When a Mn dopant on a Si site (MnSi) in 4H-silicon carbide [P6₃mc, No. 186] (4H, Si(k) site, charge state +1, 2 unpaired electrons, free-carrier scattering neglected, directionally averaged) is calculated with PBEsol (partly with r2SCAN force constants) + T-matrix and Boltzmann transport (remark: the same calculation in r2SCAN missed its lab check on dopants that give free carriers; the defect's scattering is probably a little low; leaves out scattering by the defect's spin or reorientation; from a small supercell, whose images affect the defect strongly), the defect concentration for a 10% reduction in lattice thermal conductivity at 300 K is 6.7e+18 cm⁻³ and the defect concentration for a 50% reduction in lattice thermal conductivity at 300 K is 1.2e+20 cm⁻³.